Simulation summary

LDA gives manganese at the germanium position (Mn_Ge) (site 1 of 3) in IrGe₄ [#152] (site fraction 1/24) a density of states within about 0.4 eV of the Fermi level of 0.291 states/eV per atom, a spin polarisation near the Fermi level of 2.34 %, a net spin moment of the cell of 3.679 μB and a largest spin moment on one atom of 3.683 μB.
MS0 predicts that CoVAs [#62] has a density of states within about 0.4 eV of the Fermi level of 0.419 states/eV per atom, a spin polarisation near the Fermi level of 7.05 % and a largest spin moment on one atom of 1.314 μB.